| compound | method | remark | result |
|---|---|---|---|
| Sn(101) on top of hexagonal NbN(101̄0), coincidence cell 2 | r²SCAN+rVV10 | - | work of separation 1.06 J/m^2; shortest interfacial contact distance 2.22 Å; ΔΦ (film relative to the substrate) -1.17 eV |
| Pm-3m ThTe(110) on R-3m CuAlO2(01-12) | r²SCAN+rVV10 | this method failed a lab check: work of separation | work of separation 1.31 J/m^2 |
| CaZn₂P₂(101̄1) on top of MoO₃(100) | r²SCAN+rVV10 | - | work of separation 0.866 J/m^2; shortest interfacial contact distance 2.05 Å; interface dipole Δ -2.55 eV |
| Fddd TiGe2(001) on P-6m2 WC(11-20) | r²SCAN+rVV10 | - | work of separation 3.94 J/m^2; shortest interfacial contact distance 2.12 Å; ΔΦ (film relative to the substrate) -0.676 eV |
| SnO(001) on top of MgO(100) | r²SCAN+rVV10 | - | work of separation 0.287 J/m^2; shortest interfacial contact distance 3.51 Å; interface dipole Δ -0.00482 eV |
| PtSi(011) on top of Si(111) | r²SCAN+rVV10 | this method failed a lab check: work of separation | work of separation 2.69 J/m^2 |
| Fd-3m ZnGa2O4(111) on P63mc InN(10-10), fit 2 | r²SCAN+rVV10 | - | work of separation 2.29 J/m^2; shortest interfacial contact distance 1.81 Å; interface dipole Δ -1.34 eV |
| Mo₂GaC(101̄2) on top of AuBr(001) | r²SCAN+rVV10 | this method failed a lab check: work of separation | work of separation 0.728 J/m^2 |
| Ga₂O₃(011̄2) (corundum structure) with a Pt(001) overlayer | r²SCAN+rVV10 | this method failed a lab check: a work of adhesion's change between two substrates | work of separation 1.69 J/m^2; W_ad (capped at 2γ_metal) 1.69 J/m^2; wetting angle θ 109 ° |
| Ti₂C(100) on top of TiN(100) | r²SCAN+rVV10 | - | work of separation 4.33 J/m^2; shortest interfacial contact distance 2.04 Å; ΔΦ (film relative to the substrate) 1.15 eV |
| NdS(100) on top of MnPt(001) | r²SCAN+rVV10 | - | work of separation 2.67 J/m^2; shortest interfacial contact distance 3.06 Å; ΔΦ (film relative to the substrate) -2.65 eV |
| Pnnm CuSe2(001) on P4/mbm Ta3B2(100) | r²SCAN+rVV10 | - | work of separation 4.09 J/m^2; shortest interfacial contact distance 2.06 Å; ΔΦ (film relative to the substrate) 1.64 eV |
| Im-3m Ta(110) on R-3m RbDyO2(10-14), fit 3 | r²SCAN+rVV10 | this method failed a lab check: work of separation | work of separation 1.18 J/m^2 |
| Cr₃C₂(001) on top of SiB₃(100) | r²SCAN+rVV10 | this method failed a lab check: work of separation | work of separation 3.78 J/m^2 |
| La-terminated La₂SiO₅(010) (X1 oxyorthosilicate structure) with a CuAu(101) overlayer | r²SCAN+rVV10 | this method failed a lab check: a work of adhesion's change between two substrates | work of separation 1.02 J/m^2; W_ad (capped at 2γ_metal) 1.02 J/m^2; wetting angle θ 106 ° |
| SiGe(110) on top of AlF₃(101̄4) | r²SCAN+rVV10 | - | work of separation 0.643 J/m^2; shortest interfacial contact distance 1.84 Å; interface dipole Δ -1.11 eV |